Simulation summary

Task: estimate the GGA-PBE result for ordered InP₀.₅Sb₀.₅ (R3m) (at 4 GPa) (remark: doubtful).
Answer: density of electronic states g(E) within roughly 0.2 eV on either side of the Fermi level 0.045 states/eV per atom

Q: What does CHGNet 0.3.0 (machine-learned potential) give for WNbO₄ (P4̄2₁m) (remark: doubtful: it relaxed to a cell whose proportions differ from the given one's by over 8%)?
A: The incompressibility is 166 GPa.

Task: estimate the PBE+D3(BJ) result for MgSnN₂ (P3m1) (remark: doubtful).
Answer: C44 42.61 GPa, isotropic Poisson ratio (VRH) 0.299, longitudinal sound velocity vl (polycrystalline) 6.070 km/s, transverse elastic wave velocity in the polycrystal 3.251 km/s and Debye characteristic temperature from elastic data 443.6 K

Task: estimate the GGA-PBEsol result for K₂In₂IClBr₂ (P4mm).
Answer: enthalpy of formation -1.36 eV atom⁻¹